DFT results

At the r²SCAN+rVV10//rev-vdW-DF2 level, SiCH3* dissociation to CH3* + Si* at the (110) surface of molybdenum (remark: the same calculation in rev-vdW-DF2 missed its lab check) shows an activation barrier from the adsorbed reactant of 1.30 eV.
According to harmonic transition-state theory on r²SCAN+rVV10//rev-vdW-DF2, Al(C2H5)Cl2_ads → Al(C2H5)Cl_ads + Cl_ads on aluminum-terminated Al3Ti(110) (remark: the same calculation in rev-vdW-DF2 missed its lab check on barriers) has a log10 of the forward rate constant in s⁻¹ (200 °C) of 10.4, a log10 of the forward rate constant in s⁻¹ (300 °C) of 10.8, a log10 of the forward rate constant in s⁻¹ (400 °C) of 11.1, a log10 of the backward rate constant in s⁻¹ (300 °C, per site at unit coverages) of 12.3 and a log10 of the reaction probability per collision from the gas (300 °C) of 0.0.
According to B2GP-PLYP-D3(BJ)//ωB97X-D3(BJ), dissociative electron ionisation of an isolated SiF3Br molecule into SiF3⁺, atomic bromine and 2 outgoing electrons (remark: not checked against measurements) has a thermochemical threshold energy at 0 K of 13.28 eV.
According to transition-state theory on optB88-vdW//r²SCAN+rVV10, the reaction HfCp(NMe2)3 → C11H22HfN3* + H* (by C-H scission; HfCp(NMe2)3 = (cyclopentadienyl)tris(dimethylamido)hafnium) at a full inhibitor layer of diethyl sulfide (bound by Et2S → C4H9S* + ½ H2; 2.7 per nm²) on Cu (111), bare (A = 1.48 nm², P = 10 Pa) (remark: not checked against measurements; a product has no bond to the surface, and might desorb; an unconfirmed saddle; assumes that the H is carried off; with estimated vibrations) has a log10 of the net rate per site in s⁻¹, ignoring competing reactions (150 °C) of -7.4, a log10 of the net rate per site in s⁻¹, ignoring competing reactions (250 °C) of -6.5 and a log10 of the net rate per site in s⁻¹, ignoring competing reactions (350 °C) of -5.8.